DFT results

amorphous In-Ga-Zn oxide (In:Ga:Zn = 1:3:2), Ga atom (bonded to 4 O; 3.94 Å from the defect) at an O vacancy holding one H (charge -1; as H on metal; the missing O was bonded to 2 In, 1 Ga and 1 Zn; nearest metals In at 2.0 Å, In at 2.2 Å, Ga at 2.2 Å, Zn at 2.3 Å and Ga at 3.5 Å)
functional: LAK on r2SCAN geometries
remark: such values missed their lab check; a learned potential made the glass; metals trap two of the electrons, and in HSE06 such forms are almost never as stable as charge +1
quadrupole coupling C_Q of ⁷¹Ga: 10.9 MHz